DFT results

At the DFT-r2SCAN level, a vacant Al site on the Al-terminated (11-1) facet of CuAl in the C2/m structure (top atoms shifted to the lowest form found in the cut's own cell, cell with β = 125°) (remark: not checked against measurements; this form of the face wouldn't be stable in equilibrium) shows an effective formation energy with chemical potentials set by the stoichiometric bulk crystal at 300 °C of 0.21 eV.
According to DFT-PBEsol, an Al interstitial (Al<sub>i</sub>) in tetragonal Al-Hf compound Al<sub>3</sub>Hf [I4/mmm] (D022 structure) (remark: not checked against measurements) has a defect formation energy (effective), E<sub>f</sub>^eff, for the on-stoichiometry crystal at 300 °C of 1.07 eV.
At the DFT-PBEsol level, the Al vacancy on Al-terminated I4/mmm Al4Ca(101) (ideal cut, lowest-energy termination) (remark: not checked against measurements; this ideal face wouldn't be stable in equilibrium) shows an effective formation energy with chemical potentials set by the stoichiometric bulk crystal at 300 °C of 0.24 eV.
According to DFT-r2SCAN, the Zr adatom on ZrSi<sub>2</sub>(021) (C49 structure, Si-terminated) (ideal cut) (remark: not checked against measurements; a lower form of the defect may exist; uses lower magnetic states in which it wasn't relaxed; another, rearranged cut of this plane is lower; this ideal face wouldn't be stable in equilibrium) has an effective formation energy with chemical potentials set by the stoichiometric bulk crystal at 300 °C of 1.99 eV.